{"compound": "C12H24MnN6O2S4", "space_group": "No. 14", "system": "at 4 GPa", "method": "LDA+U", "net magnetization [μB per atom]": 0.10}
{"compound": "MnNiSn", "space_group": "No. 216", "method": "LDA", "net magnetization [μB per atom]": 1.02}
{"compound": "CrGa", "space_group": "No. 227", "system": "on the lattice of CrAl", "method": "mBEEF", "net magnetization [μB per atom]": 0.00}
{"compound": "MgY2Ni9", "space_group": "No. 160", "system": "+1.5% biaxial strain in the (10-10) plane", "method": "HSEsol", "net magnetization [μB per atom]": 0.28}
{"compound": "Mn2Cl2BrI", "space_group": "No. 160", "system": "+1% uniaxial strain along [0001], other dimensions held", "method": "HSE06", "net magnetization [μB per atom]": 1.67}
{"compound": "TiCo2Sn", "space_group": "No. 123", "system": "+1% biaxial strain in the (001) plane, other dimensions held", "method": "mBEEF", "net magnetization [μB per atom]": 0.52, "expt.": "unstrained TiCo2Sn (full Heusler, Fm-3m): saturation moment per atom = 0.49 μB"}
{"compound": "FeCo3Ni4", "space_group": "No. 71", "system": "+1.6% biaxial strain in the (100) plane", "method": "PBEsol", "net magnetization [μB per atom]": 1.25}
{"compound": "MgTaCo2", "space_group": "No. 225", "system": "on the lattice of MgTaRu2", "method": "AM05", "remark": "doubtful: the run may have ended in a false, metastable or unconverged electronic or spin state", "net magnetization [μB per atom]": 0.00}